DFT results

SbI3Cl8 (P-1, #2), Se_I center (next to 2 I), 11.1% Se by r2SCAN+D3(BJ) => average bond length at the dopant site (2 nearest neighbors) 2.456 Å, ΔV/V (per-atom volumes) 1.456 %
cubic perovskite CsSrF3, Cl_F center, 1 in 21 by HSE06 => average bond length at the dopant site (2 nearest neighbors) 2.826 Å, ΔV/V (per-atom volumes) 2.876 %
RaSrNiWO6 (F-43m, #216), S_O center, 1 in 24 by r²SCAN (remark: not the ground state) => average bond length at the dopant site (2 nearest neighbors) 2.270 Å, ΔV/V (per-atom volumes) 3.479 %
K2NbRuO6 (Fm-3m, #225), S_O center, 1 in 24 by r²SCAN => average bond length at the dopant site (2 nearest neighbors) 2.213 Å, ΔV/V (per-atom volumes) 4.425 %
alpha-MoO3 (Pnma), Se substituting for O (site 3 of 3), 4.17% Se by r2SCAN+rVV10 (remark: doubtful: the cells may differ in a second way, such as a distortion that only some of them made, so their differences needn't come from the stated change) => average bond length at the dopant site (2 nearest neighbors) 2.489 Å, ΔV/V (per-atom volumes) 11.00 %
Nb4BSi (P4/mcc, #124), vanadium-on-niobium substitution, 1 in 16 by r²SCAN (remark: doubtful: the cells may differ in a second way, such as a distortion that only some of them made, so their differences needn't come from the stated change) => average bond length at the dopant site (2 nearest neighbors) 2.300 Å
Ca2PtO4 (Pbam), F substituting for O (next to 2 Pt), 1 in 16 by HSE06 (remark: doubtful: the result may have an error that comes from the set-up or the analysis) => average bond length at the dopant site (2 nearest neighbors) 2.218 Å
SrFeGa4 (Pmma, #51), Si_Ga center (4-fold site), 1 in 16 by r²SCAN (remark: doubtful: a label or description may not fit the structure that was computed) => average bond length at the dopant site (2 nearest neighbors) 2.172 Å
cubic SrFeO3, P_O center, 1 in 24 by r²SCAN => average bond length at the dopant site (2 nearest neighbors) 1.581 Å, ΔV/V (per-atom volumes) 9.458 %
cubic perovskite KCuF3, Cl_F center, 8.33% Cl by r²SCAN => average bond length at the dopant site (2 nearest neighbors) 2.219 Å, ΔV/V (per-atom volumes) 5.944 %
Ba2DyNbO6 (Fm-3m, #225), Cl_O center, 16.7% Cl by PBEsol => average bond length at the dopant site (2 nearest neighbors) 2.743 Å, ΔV/V (per-atom volumes) 16.28 %
antiperovskite Ca3SnO, Bi_Ca center, 1 in 21 by r²SCAN (remark: doubtful: two programs disagree under PBEsol) => average bond length at the dopant site (2 nearest neighbors) 3.022 Å
cubic antiperovskite Ca3GeO (Pm-3m), Sc substituting for Ca, 1 in 24 by r²SCAN (remark: doubtful: a reported test of magnetic order or of stability may not show what is said of it) => average bond length at the dopant site (2 nearest neighbors) 2.177 Å
Mo3Al2C (P4132, #213), W_Mo center, 1 in 12 by r²SCAN (remark: doubtful: the cell may not be fully relaxed) => average bond length at the dopant site (2 nearest neighbors) 2.157 Å
As2Se5 (Fdd2, #43), I_Se center (next to 1 As and 1 Se), 1 in 20 by PBEsol => average bond length at the dopant site (2 nearest neighbors) 2.981 Å, ΔV/V (per-atom volumes) -0.494 %
BaTiV2O8 (C2/m, #12), As_O center (site 1 of 3), 1 in 32 by r²SCAN (remark: doubtful: a label or description may not fit the structure that was computed) => average bond length at the dopant site (2 nearest neighbors) 2.196 Å
CuHgF5 (P-1), Br substituting for F (next to 2 Cu), 1 in 20 by PBEsol => average bond length at the dopant site (2 nearest neighbors) 2.383 Å, ΔV/V (per-atom volumes) 3.668 %